First-principles data

Ge2 Sn1 (P-3m1) | DFT (r2SCAN) (remark: without LO-TO splitting) | highest optical phonon frequency at Γ: 274 cm-1
Cu1 In1 Mg1 Y1 (F-43m) | DFT (r2SCAN) | total EPC strength λ: 0.415 | electron mean free path (EMFP) at room temperature: 8.239 nm
Br4 K1 Na2 Tl1 (P2/m) | hybrid DFT (HSE06) | frequency of the highest optical mode at Γ in the computed cell: 153.8 cm-1
Si1 Ta1 Zr1 (I4/mmm) | DFT (PBEsol) | lowest Γ-point phonon frequency excluding acoustic modes (imaginary reported as negative): 137.5 cm-1 | ρph(300 K) in the ab plane: 15.27 micro-ohm cm | c-axis electron-phonon resistivity at room temperature: 25.85 micro-ohm cm | total EPC strength λ: 0.311 | electron mean free path (EMFP) at room temperature: 9.360 nm
Pd1 V4 (Fmmm) | r2SCAN+rVV10 | average volume per atom: 13 Å³ per atom
As1 N1 Y2 (P4/mmm) | DFT (r2SCAN) | formation enthalpy: -1.5 eV/atom
Br6 Cs1 In2 Y1 (R3) | HISS | calculated energy gap: 4.2 eV
Ga2 Pd1 Ru1 (Fm-3m) | hybrid DFT (HSE06) | lowest Γ-point phonon frequency excluding acoustic modes (imaginary reported as negative): 164.7 cm-1